Calculated properties

Mo((CH3)3CN)2Cl2 adsorbed on Mo(110) precovered with 9.1 CO per nm², 1.75 nm² cell by r²SCAN+rVV10//rev-vdW-DF2 (remark: the same calculation in rev-vdW-DF2 missed its lab check on clean surfaces; the surface itself rearranges; the layer rearranges into a higher form than its reference, and a lower one may exist; it may split as it lands; a ligand has nearly left the adsorbed molecule; an adsorbed state may be short-lived) → change in adsorption energy relative to the clean surface (positive = weaker binding) 3.00 eV
COOH adsorbed on Ir(111) precovered with 2.5 Me-amd per nm², 1.61 nm² cell, Me-amd: N,N'-dimethylacetamidinate by rev-vdW-DF2 (remark: this method missed its lab check on clean surfaces; the clean surface's cell may differ in width) → change in adsorption energy relative to the clean surface (positive = weaker binding) 0.06 eV
AlCl3 adsorbed on the Al-terminated (100) face of RuAl after preadsorption of 11.2 CO species per nm², surface cell area 1.07 nm² by r²SCAN+rVV10//rev-vdW-DF2 (remark: the same calculation in rev-vdW-DF2 missed its lab check on clean surfaces; it may split as it lands; it binds differently on the clean surface) → change in adsorption energy relative to the clean surface (positive = weaker binding) 2.32 eV
NH$_2$NH on Ru(10$\bar{1}$5) at an initial Cp coverage of 1.8 nm⁻², 1.69 nm² cell by RPBE//rev-vdW-DF2 (remark: the same calculation in rev-vdW-DF2 missed its lab check on clean surfaces; the clean surface was searched harder than the layer; the clean surface's cell may differ in width) → change in adsorption energy relative to the clean surface (positive = weaker binding) 0.28 eV
adsorbed MoBr$_4$ on Si-terminated Mo$_3$Si(110) carrying 5.9 pre-adsorbed I per nm², 1.35 nm² cell by r²SCAN+rVV10//rev-vdW-DF2 (remark: the same calculation in rev-vdW-DF2 missed its lab check on clean surfaces; an adsorbed state may be short-lived; it may split as it lands; it binds differently on the clean surface) → change in adsorption energy relative to the clean surface (positive = weaker binding) 2.85 eV
CH$_3$OH on Rh(211) at an initial Cp coverage of 1.7 nm⁻², 1.78 nm² cell by rev-vdW-DF2 (remark: this method missed its lab check on clean surfaces; the search may have missed a lower arrangement of the layer; the clean surface's cell may differ in width) → change in adsorption energy relative to the clean surface (positive = weaker binding) 0.11 eV
Si$_3$H$_8$ adsorbed on Si-terminated CoSi$_2$(111) precovered with 1.3 iPr-amd per nm², 1.49 nm² cell, iPr-amd: N,N'-diisopropylacetamidinate by r²SCAN+rVV10//rev-vdW-DF2 (remark: the same calculation in rev-vdW-DF2 missed its lab check on clean surfaces; the clean surface's cell may differ in width) → change in adsorption energy relative to the clean surface (positive = weaker binding) 0.11 eV
SiH$_2$CH$_3$ adsorbed on Co/Si-terminated CoSi(100) precovered with 1.3 iPr-amd per nm², 1.56 nm² cell, iPr-amd: N,N'-diisopropylacetamidinate by rev-vdW-DF2 (remark: this method missed its lab check on clean surfaces; the clean surface's cell may differ in width) → change in adsorption energy relative to the clean surface (positive = weaker binding) -0.06 eV
SiH$_3$Cl adsorbate on a C54-type TiSi$_2$(111) slab with Si termination and 10.3 preadsorbed CH$_3$ per nm², 1.36 nm² cell by optB88-vdW//rev-vdW-DF2 (remark: the same calculation in rev-vdW-DF2 missed its lab check on clean surfaces; the surface itself rearranges; the layer rearranges into a lower form than its reference; a pose with a barely broken bond is lower; an adsorbed state may be short-lived; the layer has a lower arrangement that the search missed; may include a further rebuilding of the surface) → change in adsorption energy relative to the clean surface (positive = weaker binding) -0.03 eV
MoOCl$_4$(ads) on Si-terminated t-MoSi$_2$(112) (Cl precoverage = 6.5 nm⁻²), 1.24 nm² cell by optB88-vdW//rev-vdW-DF2 (remark: the same calculation in rev-vdW-DF2 missed its lab check on clean surfaces; the surface itself rearranges; the layer rearranges into a higher form than its reference, and a lower one may exist; an adsorbed state may be short-lived; it may split as it lands; may include a further rebuilding of the surface; it binds differently on the clean surface) → change in adsorption energy relative to the clean surface (positive = weaker binding) 1.66 eV